First-principles data

We ran N12 on Zn(Bi) in LiSn₂BiSe₄ (P2/m) (site fraction 1/4) (remark: doubtful) and found that its substitution energy is 0.26 eV.
We ran r²SCAN+SOC on Te substituting for B in AlB2-type TaB2 (P6/mmm) (1 in 16) and found that its substitution energy is 10.78 eV.
When Bi(Ta) in TaPd (P4/nmm) (site fraction 1/16) is calculated with PET-OMAD-S (machine-learned potential), the substitution energy is 1.49 eV.
When Mg(Sn) in Mn₃GeSn₂ (P6/mmm) (site fraction 1/12) is calculated with LDA (remark: doubtful: it includes the strain energy of another functional's geometry), the substitution energy is 0.70 eV.
When P(Si) (next to 2 C) in Si₄C (I4₁/amd) (site fraction 1/40) is calculated with HSE06, the substitution energy is 0.74 eV.
We ran r²SCAN+SOC on Ge(Sb) in Ba₆PtSb₂ (P31m) (site fraction 1/6) (remark: doubtful: it includes the strain energy of another functional's geometry) and found that its substitution energy is 1.30 eV.
We ran MACE-MPA-0 (machine-learned potential) on Hf substituting for Ta (next to 7 Al, 5 Cu, 1 Ta and 3 W) in Ta3WCu4Al4 (Cm) (1 in 9) and found that its substitution energy is -0.26 eV.
We ran r2SCAN on Ge(V) in V (vanadium metal) (Im-3m) (site fraction 1/32) and found that its substitution energy is -1.26 eV.
When Sn(Te) in Te (tellurium) (P3₁21) (site fraction 1/27) is calculated with OFR2 (remark: doubtful: it includes the strain energy of another functional's geometry), the substitution energy is -0.13 eV.
We ran PBEsol on Al(Co) in Co₂NiAg (I4/mmm) (site fraction 1/18) and found that its substitution energy is -1.48 eV.
When P(Te) in TeO₃ (tellurium(VI) oxide) (R-3c) (site fraction 1/8) is calculated with HSE06 (remark: doubtful: it includes the strain energy of another functional's geometry), the substitution energy is 0.30 eV.
When Al(Cd) (3-fold site) in Cd₃Tl₂Sb₃ (P-1) (site fraction 1/12) is calculated with PBEsol, the substitution energy is 0.31 eV.
When Cl substituting for S in Pb4SnSSe4 (R3m) (1 in 4) is calculated with PBEsol, the substitution energy is -0.28 eV.
When Zn(Ga) (site 2 of 3) in In₃Ga₃AlAs₇ (Cm) (site fraction 1/9) is calculated with r2SCAN (remark: doubtful), the substitution energy is 0.70 eV.
When Re(Ta) (site 3 of 3) in 4Ha-tantalum(IV) selenide (site fraction 1/12) is calculated with BEEF-vdW, the substitution energy is 1.00 eV.
We ran optB88-vdW on Ga substituting for Pb in β-PbO2 (P42/mnm) (1 in 8) and found that its substitution energy is -0.78 eV.
We ran r²SCAN+D3(BJ)-ATM on Al(Mo) in Mo₂Ga₂C (P6₃/mmc) (site fraction 1/16) (remark: doubtful) and found that its substitution energy is 0.87 eV.
When Pt(Y) in YB₆ (yttrium hexaboride) (Pm-3m) (site fraction 1/4) is calculated with mBEEF, the substitution energy is 4.25 eV.
When Cu substituting for Ge in thortveitite-type In2Ge2O7 (C2/m) (1 in 6) is calculated with SevenNet-l3i5 (machine-learned potential), the substitution energy is 5.73 eV.
We ran MACE-MPA-0 (machine-learned potential) on In(Zn) in chalcopyrite zinc silicon diarsenide (I-42d) (site fraction 1/8) and found that its substitution energy is 0.31 eV.
When Cs(Rb) in Rb₂PtH₆ (Fm-3m) (site fraction 1/16) is calculated with PET-OMat-S (machine-learned potential), the substitution energy is 0.04 eV.
We ran PBEsol on Re substituting for Ir in IrGe4 (P3121) (1 in 6) and found that its substitution energy is 1.66 eV.
We ran SCAN+rVV10 on Sn(In) in InAl₄P₅ (I-4m2) (site fraction 1/5) (remark: doubtful: it includes the strain energy of another functional's geometry) and found that its substitution energy is 1.64 eV.
When Zn(Pb) in rocksalt lead(II) telluride (site fraction 1/16) is calculated with PBEsol, the substitution energy is 0.73 eV.
When In substituting for Ga (next to 2 As and 2 P) in Ga5P2As2Sb (C2) (1 in 15) is calculated with r2SCAN, the substitution energy is 0.24 eV.
We ran r2SCAN on S substituting for Se (site 2 of 2) in Y4InSe3 (I4/mmm) (1 in 15) and found that its substitution energy is -0.31 eV.
When Ca substituting for Cr in L12 CrPt3 (Pm-3m) (1 in 8) is calculated with PBEsol, the substitution energy is -0.84 eV.
We ran vdW-DF2 on Ta(Cr) in C15 NbCr₂ (site fraction 1/16) and found that its substitution energy is 0.35 eV.
We ran PET-OMat-S (machine-learned potential) on P substituting for C (next to 3 Hf and 3 Ti) in HfWTi2C4 (R-3m) (1 in 16) and found that its substitution energy is 1.11 eV.
When Pt(Au) in Ti₃Ni₂Au₃ (P-62m) (site fraction 1/9) is calculated with MACE-MPA-0 (machine-learned potential), the substitution energy is -0.86 eV.
When Al(Mg) in Ca₂MgCu₂ (P-3m1) (site fraction 1/6) is calculated with LDA (remark: doubtful: it includes the strain energy of another functional's geometry), the substitution energy is -0.90 eV.
When Al substituting for Zn (site 1 of 2) in Cd2Zn3O5 (Imm2) (1 in 9) is calculated with MACE-MPA-0 (machine-learned potential), the substitution energy is -3.58 eV.